DFT results

Crystal	System	Functional	Remark	Quadrupole coupling C_Q of ¹⁷O [MHz]
amorphous InGaZnO4 (cooled at 270 K/ps)	O atom (bonded to 1 In, 1 Ga and 1 Zn at 1.84 to 2.09 Å), defect-free, quenched sample 1	LAK on r²SCAN geometries	such values missed their lab check; a learned potential made the glass	-5.37